| Compound | Symmetry | Method | Result |
|---|---|---|---|
| C<sub>15</sub>H<sub>16</sub>N<sub>2</sub>O<sub>2</sub> | P-1, #2 | r2SCAN+rVV10 | C 2p orbital occupancy per atom 2.8; centre of gravity of the occupied C 2p states with respect to the top of the valence band -4.62 eV; H 1s orbital occupancy per atom 0.7; centre of gravity of the occupied H 1s states with respect to the top of the valence band -6.04 eV; O 2p orbital occupancy per atom 4.8; centre of gravity of the occupied O 2p states with respect to the top of the valence band -2.64 eV |
| KCaInCl<sub>4</sub> | I4mm, #107 | r2SCAN+rVV10 | K 3p orbital occupancy per atom 6.0; centre of gravity of the occupied K 3p states with respect to the top of the valence band -12.26 eV; In 5s orbital occupancy per atom 1.9; centre of gravity of the occupied In 5s states with respect to the top of the valence band -1.78 eV; In 5p orbital occupancy per atom 0.7; Cl 3p orbital occupancy per atom 5.7 |
| PbAcO<sub>2</sub>Cl | I4mm, #107 | r2SCAN+rVV10 | Pb 6s orbital occupancy per atom 1.7; centre of gravity of the occupied Pb 6s states with respect to the top of the valence band -5.31 eV; Pb 6p orbital occupancy per atom 1.1; centre of gravity of the occupied Pb 6p states with respect to the top of the valence band -2.23 eV; Ac 6d orbital occupancy per atom 1.2; centre of gravity of the occupied Ac 6d states with respect to the top of the valence band -2.49 eV |
| BaMgPd2Ga2 | P-3m1 | r2SCAN meta-GGA | Ga 4p orbital occupancy per atom 2.6; E<sub>F</sub>-referenced center of mass of the occupied Ga 4p partial DOS -2.28 eV |
| PdRhVS<sub>4</sub> | Imma, #74 | r2SCAN meta-GGA | S 3p orbital occupancy per atom 4.5; E<sub>F</sub>-referenced center of mass of the occupied S 3p partial DOS -4.03 eV |
| Y2MnGa10 | I4/mmm | r2SCAN meta-GGA | Y 4d orbital occupancy per atom 2.0; E<sub>F</sub>-referenced center of mass of the occupied Y 4d partial DOS -2.89 eV; Mn 3d orbital occupancy per atom 5.8; E<sub>F</sub>-referenced center of mass of the occupied Mn 3d partial DOS -2.66 eV; Ga 4s orbital occupancy per atom 1.0; E<sub>F</sub>-referenced center of mass of the occupied Ga 4s partial DOS -7.05 eV |
| SrCoO3 | R-3m | r2SCAN+U | Co 3d orbital occupancy per atom 6.8; E<sub>F</sub>-referenced center of mass of the occupied Co 3d partial DOS -4.99 eV; O 2p orbital occupancy per atom 5.1; E<sub>F</sub>-referenced center of mass of the occupied O 2p partial DOS -2.52 eV |
| ZrNbSn | I4/mmm, #139 | r2SCAN meta-GGA | Zr 4d orbital occupancy per atom 3.1; E<sub>F</sub>-referenced center of mass of the occupied Zr 4d partial DOS -1.67 eV; Nb 4d orbital occupancy per atom 4.3; E<sub>F</sub>-referenced center of mass of the occupied Nb 4d partial DOS -1.77 eV; Sn 5s orbital occupancy per atom 1.3; E<sub>F</sub>-referenced center of mass of the occupied Sn 5s partial DOS -8.04 eV |
| Sr<sub>3</sub>CdO<sub>4</sub> | Cmmm, #65 | r2SCAN meta-GGA | Cd 4d orbital occupancy per atom 10; centre of gravity of the occupied Cd 4d states with respect to the top of the valence band -6.58 eV; O 2p orbital occupancy per atom 5.3; centre of gravity of the occupied O 2p states with respect to the top of the valence band -0.96 eV |
| Cs2CeI4Br2 | C2/m | r2SCAN+rVV10 | Cs 5p orbital occupancy per atom 6.0; centre of gravity of the occupied Cs 5p states with respect to the top of the valence band -7.27 eV; Ce 5d orbital occupancy per atom 2.1; Ce 4f orbital occupancy per atom 1.0; centre of gravity of the occupied Ce 4f states with respect to the top of the valence band -0.81 eV; I 5p orbital occupancy per atom 5.3 |
| HTeO<sub>3</sub> | Pna2<sub>1</sub>, #33 | r2SCAN+rVV10 | O 2p orbital occupancy per atom 5.0; centre of gravity of the occupied O 2p states with respect to the top of the valence band -3.17 eV |
| URu2Al10 | Cmcm | r2SCAN meta-GGA | U 6d orbital occupancy per atom 2.9; E<sub>F</sub>-referenced center of mass of the occupied U 6d partial DOS -2.94 eV; U 5f orbital occupancy per atom 3.0; E<sub>F</sub>-referenced center of mass of the occupied U 5f partial DOS -0.47 eV; Ru 4d orbital occupancy per atom 7.7; E<sub>F</sub>-referenced center of mass of the occupied Ru 4d partial DOS -2.74 eV |
| Y<sub>4</sub>Ni<sub>2</sub>In<sub>5</sub> | P2/m, #10 | r2SCAN meta-GGA | Y 4d orbital occupancy per atom 2.2; E<sub>F</sub>-referenced center of mass of the occupied Y 4d partial DOS -2.05 eV; Ni 3d orbital occupancy per atom 8.9; E<sub>F</sub>-referenced center of mass of the occupied Ni 3d partial DOS -1.87 eV; In 5s orbital occupancy per atom 1.1; E<sub>F</sub>-referenced center of mass of the occupied In 5s partial DOS -5.61 eV |
| Nb<sub>3</sub>V<sub>2</sub>Si<sub>3</sub> | P6<sub>3</sub>/mcm, #193 | r2SCAN meta-GGA | Nb 4d orbital occupancy per atom 4.4; E<sub>F</sub>-referenced center of mass of the occupied Nb 4d partial DOS -2.37 eV; V 3d orbital occupancy per atom 4.0; E<sub>F</sub>-referenced center of mass of the occupied V 3d partial DOS -1.96 eV; Si 3p orbital occupancy per atom 2.9; E<sub>F</sub>-referenced center of mass of the occupied Si 3p partial DOS -3.66 eV |
| Pd<sub>5</sub>GeP | P4/mmm, #123 | r2SCAN meta-GGA | P 3p orbital occupancy per atom 3.5; E<sub>F</sub>-referenced center of mass of the occupied P 3p partial DOS -5.71 eV |
| CuGeSe3 | P21/m | r2SCAN+rVV10 | Cu 3d orbital occupancy per atom 9.6; E<sub>F</sub>-referenced center of mass of the occupied Cu 3d partial DOS -2.92 eV; Ge 4s orbital occupancy per atom 1.3; E<sub>F</sub>-referenced center of mass of the occupied Ge 4s partial DOS -10.31 eV; Ge 4p orbital occupancy per atom 2.3; Se 4p orbital occupancy per atom 4.5 |